Hf4Zr4Mo3WIr4 (No. 215), biaxially strained by +3% in the (001) plane by HSE06 hybrid DFT => mean density of states in a window of roughly ±0.4 eV centred on EF 0.694 states/eV per atom, strain energy per atom 39.47 meV/atom, ⟨σ∥⟩ (tension positive) 11.37 GPa
Mo4ReS9Te (No. 8), biaxially strained by -0.8% in the (001) plane by rVV10 => mean density of states in a window of roughly ±0.4 eV centred on EF 0.478 states/eV per atom, spin polarisation in the vicinity of the Fermi level 6.65 %, largest on-site spin moment 0.288 μB, strain energy per atom 0.845 meV/atom, ⟨σ∥⟩ (tension positive) -0.839 GPa
NbP6O12 (No. 148), (0001) in-plane biaxial strain of +2.4%, no out-of-plane cell relaxation by r2SCAN-L => mean density of states in a window of roughly ±0.4 eV centred on EF 0.289 states/eV per atom
C18H8N4Te2 (No. 12) by HSE06+D3(BJ) => mean density of states in a window of roughly ±0.4 eV centred on EF 0.063 states/eV per atom
PdPt3Sn8 (Pm-3m) by TM (remark: doubtful) => mean density of states in a window of roughly ±0.4 eV centred on EF 0.428 states/eV per atom
NiPtAl12 intermetallic (No. 2) by vdW-DF => mean density of states in a window of roughly ±0.4 eV centred on EF 0.358 states/eV per atom
MnFe4Pt3Pd4 (Pmmm) by optB86b-vdW (remark: not the ground state) => mean density of states in a window of roughly ±0.4 eV centred on EF 0.954 states/eV per atom, spin polarisation in the vicinity of the Fermi level -50.16 %, largest on-site spin moment 3.664 μB
C14H8CuP6O2 (No. 2), at 3 GPa by SOGGA11 => mean density of states in a window of roughly ±0.4 eV centred on EF 0.098 states/eV per atom
Sr6TaO8 (Fm-3m) by DFT-LDA => mean density of states in a window of roughly ±0.4 eV centred on EF 0.260 states/eV per atom
Pt4NiAg intermetallic (No. 123), spin-polarized, FM by r2SCAN meta-GGA => mean density of states in a window of roughly ±0.4 eV centred on EF 0.895 states/eV per atom, spin polarisation in the vicinity of the Fermi level -18.22 %, largest on-site spin moment 1.043 μB
CeCuHf2N4 (Cmcm), +2.4% biaxial strain in the (001) plane by r2SCAN meta-GGA => mean density of states in a window of roughly ±0.4 eV centred on EF 0.354 states/eV per atom, spin polarisation in the vicinity of the Fermi level 76.52 %, largest on-site spin moment 0.678 μB, strain energy per atom 20.23 meV/atom, ⟨σ∥⟩ (tension positive) 10.51 GPa
TaMnNiRh intermetallic (No. 119), -0.75% axial strain in the [001] direction by r2SCAN meta-GGA => mean density of states in a window of roughly ±0.4 eV centred on EF 0.712 states/eV per atom, largest on-site spin moment 3.293 μB
tungsten silver oxide W3AgO8 (No. 12) by GGA-PBEsol => mean density of states in a window of roughly ±0.4 eV centred on EF 0.310 states/eV per atom
vanadium nickel silicide VNiSi (No. 62), +2.4% axial strain in the [001] direction by vdW-DF3-opt1 => mean density of states in a window of roughly ±0.4 eV centred on EF 0.766 states/eV per atom
copper nickel oxide CuNiO2 (No. 47), +0.5% axial strain in the [010] direction by GGA-PBEsol => mean density of states in a window of roughly ±0.4 eV centred on EF 0.555 states/eV per atom, strain energy per atom 0.131 meV/atom, σ (uniaxial, tension positive) 0.884 GPa
W3MoCu2Al10 intermetallic (No. 123), biaxially strained by +0.5% in the (001) plane by TM (remark: doubtful: the average over energy may be far from the value at the Fermi level itself, and can even change the other way) => mean density of states in a window of roughly ±0.4 eV centred on EF 0.164 states/eV per atom